Compound & System & Method & Remark & Result \\
\hline
bare molybdenum(110) & reaction MoOCl4 → MoOCl3* + Cl* at a full inhibitor layer of trimethoxy(propyl)silane (bound by Si(nPr)(OMe)3 → SiC5H13O2* + CH2O* + ½ H2; 2.0 per nm²), 1.54 nm² cell, gas at 10 Pa & transition-state theory on r2SCAN+rVV10 & not checked against measurements; an unconfirmed saddle; the inhibitors move aside, over an unknown barrier; with estimated vibrations & Arrhenius activation energy for reaction from the adsorbed state (400 °C) 0.24 eV; log10 of the pre-exponential factor for the reaction from the adsorbed state in s⁻¹ at 400 °C 13.2; log10(k/s⁻¹) from the adsorbed state at 400 °C 11.4; log10 of the reverse rate constant in s⁻¹ at 400 °C 11.1; log10 of the site-normalized forward reaction rate in s⁻¹ at 400 °C, treating the reaction as irreversible 4.1 \\
hydroxylated m-HfO2(-111) with 2.3 terminal and 2.3 bridging OH groups per nm² & reaction O-H* + TiCl4 → O-TiCl3* + HCl (first ligand exchange), 1.31 nm² cell & rev-vdW-DF2//r2SCAN+rVV10 & r2SCAN+rVV10 missed its lab check on barriers; a lower path may exist & activation barrier relative to the adsorbed state 0.43 eV; ETS − E(separated reactants) -1.09 eV; activation energy of the reverse reaction starting from the adsorbed products 0.66 eV \\